DFT results

Q: What does r²SCAN give for amorphous InGaZnO$_4$ with one O atom replaced by F (charge -1, as a fluoride ion, with two electrons trapped near it, with F bonded to Zn at 2.06 Å, In at 2.29 Å, In at 2.59 Å) (remark: a learned potential made the glass; the ion has left its site, so it's more like an interstitial near a neutral vacancy)?
A: The highest local vibrational mode frequency of the defect (harmonic, frozen host) is 339 1/cm and the atoms-in-molecules (AIM) charge on that fluorine atom is -0.83 e.